Computed values

Calculations on PbCdSnTe3 (space group No. 8) with PET-OMat-S (machine-learned potential) (remark: without LO-TO splitting) yield an ω_max(Γ) of 115 1/cm. Calculations on VTiC2 (space group No. 123) with PET-MAD-S 1.6 (machine-learned potential) (remark: without LO-TO splitting) yield an ω_max(Γ) of 655 1/cm. Calculations on NbRu (space group P4/mmm) (+1% uniaxial strain along [110], other dimensions held) with PBEsol (remark: without LO-TO splitting) yield an ω_max(Γ) of 155 1/cm. With Stillinger-Weber (force field), we obtain for CdZnSSe (space group No. 160) ((0001)-plane biaxial strain: +1%, cell clamped out of plane) (remark: without LO-TO splitting) an ω_max(Γ) of 416 1/cm. Calculations on LiGa3 (space group No. 221) (constrained to the LiAl3 lattice) with PET-MAD-S 1.6 (machine-learned potential) (remark: without LO-TO splitting) yield an ω_max(Γ) of 324 1/cm. With vdW-DF2, we obtain for ReMoO6 (space group P4mm) (remark: without LO-TO splitting) an ω_max(Γ) of 878 1/cm. With PBE, we obtain for Sc4In3N7 (space group No. 12) (-2% [010] uniaxial strain) (remark: without LO-TO splitting) an ω_max(Γ) of 548 1/cm. With MACE-MPA-0 (machine-learned potential), we obtain for NbV (space group No. 65) ((010)-plane biaxial strain: +2.4%, cell clamped out of plane) (remark: without LO-TO splitting) an ω_max(Γ) of 170 1/cm. Calculations on ruthenia (RuO2) (space group No. 136) with PBEsol (remark: without LO-TO splitting) yield an ω_max(Γ) of 717 1/cm. In the lab, it shows a highest zone-centre phonon of 715 cm⁻¹ (rutile, B2g, highest of Raman-active modes only, Raman scattering). With LDA, we obtain for SnSi7 (space group No. 6) (remark: without LO-TO splitting) an ω_max(Γ) of 505 1/cm. Calculations on yttrium orthocobaltite (YCoO3) (space group No. 167) with PET-OMat-S (machine-learned potential) (remark: without LO-TO splitting) yield an ω_max(Γ) of 627 1/cm. With PET-MAD-S 1.6 (machine-learned potential), we obtain for CaNi2P2 (space group No. 139) (remark: without LO-TO splitting) an ω_max(Γ) of 338 1/cm.